First-principles data

Within LDA+U, cadmium vanadium fluoride (CdVF6) (Fm-3m, cubic) (↑↓↑↓ spin stacking of (001) planes) is found to have a largest spin moment on one atom of 0.952 μB.

Within vdW-DF2, HfZr3N4 (C2/m) (-1.5% uniaxial strain along [100]) is found to have a volume of 12.7 Å³ per atom.

Li2AgTaSeS3 (Cc, monoclinic) was studied in PBEsol, where its volume equals 26.1 Å³ per atom.

β-aluminium titanate (uniaxial strain ∥ [001]: -1%) was studied in PBEsol, where its hole mass (harmonic mean over directions) equals 1.010 m_e, its energy relative to the unstrained cell equals 0.857 meV/atom and its uniaxial stress, positive in tension equals -2.493 GPa.

Within evGW0@r²SCAN, SrPbPBr (Pmm2, orthorhombic) is found to have a calculated smallest direct gap of 2.299 eV and a median energy of the optical transitions of 5.190 eV.

intermetallic Zr2Ag2Mg3Sn (Fmmm, orthorhombic) was studied in HSE06, where its density of states within about 0.2 eV of the Fermi level equals 0.487 states/eV per atom.

Nb2Cu3 (I4/mmm) was studied in LDA, where its calculated band gap equals 0.00 eV.

MgHF (Ima2, orthorhombic) was studied in HSE06, where its formation energy equals -1.94 eV per atom.